Simulation summary

1. HfSiO4 (space group I41/amd, #141), antimony substitutional on hafnium, charge -2, spin 1/2, about D2d symmetry, nucleus: O with 1 Si at 1.61 Å, 1 Hf at 2.13 Å and 1 Sb at 2.25 Å, 2.25 Å from the atom with the most spin, mean of 4 alike: HSE06 (remark: this charge is never the stable one) principal ¹⁷O hyperfine value (smallest in size) -5.02 MHz, principal ¹⁷O hyperfine value (middle in size) -5.13 MHz, principal ¹⁷O hyperfine value (largest in size) -8.09 MHz, core-polarization part of the isotropic ¹⁷O hyperfine coupling 0.17 MHz
2. rock salt Zn0.67Mg0.33O with Al on 8.33% of the cation sites and compensating vacancies on 4.17% of the cation sites, stress-free, one quasi-random Zn26Mg16Al4O48 cell: HSE06 on r²SCAN+rVV10 geometries (remark: the same calculation in r2SCAN+rVV10 missed its lab check) energy relative to the wurtzite phase 50.1 meV per formula unit
3. an As vacancy near the interface of pseudomorphic In0.5Ga0.5As on InP(001), 9.6 Å into the In0.5Ga0.5As from interface 2, at a site bonded to 2 Ga + 2 In: HSE06 (remark: one site in one model; one charge is only metastable; this method missed its lab check) vertical level above valence band of In0.5Ga0.5As (charge +1 to 0) 1.20 eV, relaxation energy after the vertical transition (charge +1 to 0) 0.42 eV, vertical level above valence band of In0.5Ga0.5As (charge 0 to +1) 0.37 eV, relaxation energy after the vertical transition (charge 0 to +1) 0.41 eV, mass-weighted displacement ΔQ between the charge states (+1/0) 6.0 amu^½ Å
4. gas-phase ligand-exchange reaction MoH3Cl2 + SiH4 → MoH4Cl + SiH3Cl: r²SCAN-D4//ωB97X-D3(BJ) (remark: not checked against measurements) reaction enthalpy at 298 K 72.2 kJ/mol
5. HfZrO4 (space group Pc, #7), hydrogen-lanthanum pair (H_i–La_Hf), polar orthorhombic phase, Hf and Zr in alternate (001) planes, charge -2, C1 symmetry, local vibrational mode: the highest of 3: HSE06 at r²SCAN's lattice harmonic wavenumber 1477 cm-1
6. F atom transfer from adsorbed AlCl2F to the Al-terminated NiAl(100) surface, leaving AlCl2*: rev-vdW-DF2 Al-F distance in the transition state (breaking bond) 3.11 Å, magnitude of the transition state's imaginary frequency (rigid slab) 51 cm-1, net Bader charge on the adsorbate in the transition state -1.64 e, zero-point correction to the forward barrier -0.02 eV
7. reaction Co(tmeda)Cl2* → CoCl2* + tmeda* on Si-terminated CoSi2(111) precovered with 6.1 I per nm², 1.49 nm² cell, tmeda: tetramethylethylenediamine: harmonic transition-state theory on rev-vdW-DF2 (remark: this method missed its lab check on clean surfaces' barriers; an adsorbed state may be short-lived; the layer rearranges into a higher form than its reference, and a lower one may exist; the search may have missed a lower arrangement of the layer; getting through the layer probably has a higher barrier; may be too fast, as any rise to the separated fragments isn't counted) log10 of the forward rate constant in s⁻¹ (200 °C) 11.8, log10 of the forward rate constant in s⁻¹ (300 °C) 12.1, log10 of the forward rate constant in s⁻¹ (400 °C) 12.3
8. the reaction NH3* + O* → NH2* + OH* on Rh(111) precovered with 9.9 O per nm², 1.01 nm² cell: harmonic transition-state theory on optB88-vdW//rev-vdW-DF2 (remark: the same calculation in rev-vdW-DF2 missed its lab check on clean surfaces' barriers; the layer rearranges into a higher form than its reference, and a lower one may exist; the search may have missed a lower arrangement of the layer) log10 of the forward rate constant in s⁻¹ (200 °C, per site at unit coverages) -2.1, log10 of the forward rate constant in s⁻¹ (300 °C, per site at unit coverages) 0.5, log10 of the forward rate constant in s⁻¹ (400 °C, per site at unit coverages) 2.4
9. Sc,H-codoped polar orthorhombic HfO2 (Pca2₁) with Sc on 3.12% of cation sites and H on 1.56% of anion sites, stress-free, single Hf31ScO63H special quasirandom structure, collective polarization reversal through the nonpolar tetragonal intermediate: r²SCAN+rVV10 mean travel of the anions relative to the cations 0.568 Å, effective charge of an anion over its travel -1.91 e
10. amorphous In-Zn mixed oxide with a molar In-to-Zn ratio of 5:1, H atom (neighbours In at 1.91 Å (which has 5 O), In at 1.94 Å (5 O); nearest O at 2.67 and 2.80 Å) at interstitial H (charge -1; as H on metal; nearest metals In at 1.9 Å, In at 1.9 Å, In at 3.2 Å, In at 3.2 Å and In at 3.5 Å): r2SCAN (remark: such values missed their lab check, which had only other elements; a learned potential made the glass; usually not the lowest form at this charge; includes a lasting rearrangement of the glass) quadrupole coupling C_Q of ²H 0.057 MHz, field-gradient asymmetry η 0.17
11. non-crystalline InGaZnO4, O atom (bonded to 3 In and 1 Zn; 3.73 Å from the defect) at interstitial H (charge +1; as a hydroxyl; nearest metals Zn at 2.6 Å, In at 2.6 Å, Ga at 2.6 Å, In at 2.7 Å and Zn at 2.8 Å): r2SCAN (remark: such values missed their lab check; a learned potential made the glass; includes a lasting rearrangement of the glass) quadrupole coupling C_Q of ¹⁷O 1.51 MHz, field-gradient asymmetry η 0.36
12. sapphire (Al2O3), silicon-germanium pair (Si_Al–Ge_Al), charge +1, spin 1/2, about C1 symmetry, nucleus: Ge with 5 O at 1.87 to 2.14 Å, part of the defect and with the most spin: r²SCAN on HSE06 geometries (remark: this charge is never the stable one) quadrupole coupling eQVzz/h of ⁷³Ge -17.2 MHz, net spin on the atom (in its Voronoi cell) 0.399 electrons